Simulation summary

At the r²SCAN+U level, Fe5W(PO4)6 (space group P1) shows a Bader volume averaged over Fe sites of 8.9 Å³, a Bader volume averaged over W sites of 9.7 Å³, a Bader volume averaged over P sites of 2.8 Å³ and a Bader volume averaged over O sites of 15.3 Å³.
According to r²SCAN+rVV10, C8H18Cl3O5Pr (space group P-1) has a Bader volume averaged over Pr sites of 17.6 Å³, a Bader volume averaged over H sites of 5.9 Å³, a Bader volume averaged over C sites of 7.5 Å³, a Bader volume averaged over O sites of 12.5 Å³ and a Bader volume averaged over Cl sites of 30.9 Å³.
At the r²SCAN level, SrMgAu2Sn (space group I-4m2) shows a Bader volume averaged over Sr sites of 20.1 Å³, a Bader volume averaged over Mg sites of 7.1 Å³, a Bader volume averaged over Au sites of 33.2 Å³ and a Bader volume averaged over Sn sites of 27.1 Å³.
According to r²SCAN, La3Zr (space group I4/mmm) has a Bader volume averaged over La sites of 30.8 Å³ and a Bader volume averaged over Zr sites of 36.3 Å³.
At the r²SCAN+rVV10 level, thiogallate-type cadmium aluminum selenide shows a Bader volume averaged over Cd sites of 21.2 Å³, a Bader volume averaged over Al sites of 6.3 Å³ and a Bader volume averaged over Se sites of 36.2 Å³.
At the r²SCAN level, Mg4ScS5 (space group I4/mmm) shows a Bader volume averaged over Mg sites of 5.6 Å³, a Bader volume averaged over Sc sites of 10.9 Å³ and a Bader volume averaged over S sites of 28.6 Å³.
At the r²SCAN level, C54 titanium disilicide shows a Bader volume averaged over Ti sites of 9.7 Å³ and a Bader volume averaged over Si sites of 16.1 Å³.
According to r²SCAN, Ba2Sr3InAl5 (space group P-6m2) has a Bader volume averaged over Ba sites of 32.2 Å³, a Bader volume averaged over Sr sites of 22.2 Å³, a Bader volume averaged over In sites of 60.4 Å³ and a Bader volume averaged over Al sites of 29.1 Å³.
At the r²SCAN level, AgAl2O2(PO4) (space group C2/c) shows a Bader volume averaged over Ag sites of 19.7 Å³, a Bader volume averaged over Al sites of 3.4 Å³, a Bader volume averaged over P sites of 2.7 Å³ and a Bader volume averaged over O sites of 15.0 Å³.
According to r²SCAN+U+rVV10, Rb2MnFeCl6 (space group Immm) has a Bader volume averaged over Rb sites of 26.9 Å³, a Bader volume averaged over Mn sites of 10.9 Å³, a Bader volume averaged over Fe sites of 10.7 Å³ and a Bader volume averaged over Cl sites of 28.7 Å³.
At the r²SCAN level, Y2MnRu3 (space group R-3m) shows a Bader volume averaged over Y sites of 14.8 Å³, a Bader volume averaged over Mn sites of 14.4 Å³ and a Bader volume averaged over Ru sites of 21.0 Å³.
According to r²SCAN, ordered TiGe0.5Si1.5 (space group Pmmn) has a Bader volume averaged over Ti sites of 10.0 Å³, a Bader volume averaged over Ge sites of 18.5 Å³ and a Bader volume averaged over Si sites of 16.5 Å³.
At the r²SCAN+rVV10 level, Fr5CuBi2 (space group R-3m) shows a Bader volume averaged over Fr sites of 45.9 Å³, a Bader volume averaged over Cu sites of 27.2 Å³ and a Bader volume averaged over Bi sites of 61.2 Å³.
According to r²SCAN, Ag4HgGe2S7 (space group Cc) has a Bader volume averaged over Ag sites of 21.7 Å³, a Bader volume averaged over Hg sites of 24.8 Å³, a Bader volume averaged over Ge sites of 13.2 Å³ and a Bader volume averaged over S sites of 25.6 Å³.
According to r²SCAN, zinc hexafluorosilicate (space group R-3) has a Bader volume averaged over Zn sites of 8.4 Å³, a Bader volume averaged over Si sites of 2.3 Å³ and a Bader volume averaged over F sites of 12.9 Å³.
At the r²SCAN level, Sc2RhPd (space group Fm-3m) shows a Bader volume averaged over Sc sites of 10.5 Å³, a Bader volume averaged over Rh sites of 24.7 Å³ and a Bader volume averaged over Pd sites of 23.1 Å³.
At the r²SCAN+U level, orthorhombic K2Co2(SO4)3 shows a Bader volume averaged over K sites of 19.7 Å³, a Bader volume averaged over Co sites of 9.2 Å³, a Bader volume averaged over S sites of 3.4 Å³ and a Bader volume averaged over O sites of 14.8 Å³.
At the r²SCAN level, Nb12MoAl3 (space group Pmmm) shows a Bader volume averaged over Nb sites of 17.6 Å³, a Bader volume averaged over Mo sites of 20.2 Å³ and a Bader volume averaged over Al sites of 15.8 Å³.
At the r²SCAN level, Nb2Co3Zn (space group P63/mmc) shows a Bader volume averaged over Nb sites of 15.1 Å³, a Bader volume averaged over Co sites of 12.8 Å³ and a Bader volume averaged over Zn sites of 12.8 Å³.
At the r²SCAN level, Cr3Si-type Nb3Si shows a Bader volume averaged over Nb sites of 15.9 Å³ and a Bader volume averaged over Si sites of 18.6 Å³.
At the r²SCAN level, Sr8Ag2Ge (space group Cm) shows a Bader volume averaged over Sr sites of 33.7 Å³, a Bader volume averaged over Ag sites of 67.3 Å³ and a Bader volume averaged over Ge sites of 58.4 Å³.
At the r²SCAN level, Y4C7 (space group P21/c) shows a Bader volume averaged over Y sites of 14.0 Å³ and a Bader volume averaged over C sites of 14.7 Å³.
At the r²SCAN level, YNiSi3 (space group I4mm) shows a Bader volume averaged over Y sites of 14.6 Å³, a Bader volume averaged over Ni sites of 15.2 Å³ and a Bader volume averaged over Si sites of 16.2 Å³.
According to r²SCAN, La6AuIn5 (space group Immm) has a Bader volume averaged over La sites of 25.9 Å³, a Bader volume averaged over Au sites of 33.4 Å³ and a Bader volume averaged over In sites of 35.3 Å³.
At the r²SCAN level, Ba3MgTe2O9 (space group P-3m1) shows a Bader volume averaged over Ba sites of 22.1 Å³, a Bader volume averaged over Mg sites of 4.9 Å³, a Bader volume averaged over Te sites of 10.7 Å³ and a Bader volume averaged over O sites of 13.6 Å³.
At the r²SCAN level, Ti2SiSb3 (space group P-4m2) shows a Bader volume averaged over Ti sites of 11.2 Å³, a Bader volume averaged over Si sites of 18.6 Å³ and a Bader volume averaged over Sb sites of 26.0 Å³.
According to r²SCAN+rVV10, CdUO2(TeO3)2 (space group C2/m) has a Bader volume averaged over Cd sites of 14.9 Å³, a Bader volume averaged over U sites of 14.8 Å³, a Bader volume averaged over Te sites of 18.4 Å³ and a Bader volume averaged over O sites of 14.7 Å³.
At the r²SCAN level, Ca2Ir (space group I4/mcm) shows a Bader volume averaged over Ca sites of 16.7 Å³ and a Bader volume averaged over Ir sites of 42.0 Å³.
According to r²SCAN, EuSc3(BO3)4 (space group C2/c) has a Bader volume averaged over Eu sites of 15.6 Å³, a Bader volume averaged over Sc sites of 8.4 Å³, a Bader volume averaged over B sites of 1.5 Å³ and a Bader volume averaged over O sites of 14.3 Å³.
According to r²SCAN+rVV10, C15H17AuBrN5 (space group P-1) has a Bader volume averaged over Au sites of 32.1 Å³, a Bader volume averaged over C sites of 9.9 Å³, a Bader volume averaged over N sites of 12.2 Å³, a Bader volume averaged over H sites of 6.4 Å³ and a Bader volume averaged over Br sites of 43.6 Å³.
According to r²SCAN+rVV10, ZnBeTe2 (space group Pna21) has a Bader volume averaged over Zn sites of 16.5 Å³, a Bader volume averaged over Be sites of 3.0 Å³ and a Bader volume averaged over Te sites of 40.4 Å³.
According to r²SCAN+U, BaMgCoF6 (space group C2/c) has a Bader volume averaged over Ba sites of 26.0 Å³, a Bader volume averaged over Mg sites of 4.5 Å³, a Bader volume averaged over Co sites of 9.3 Å³ and a Bader volume averaged over F sites of 16.0 Å³.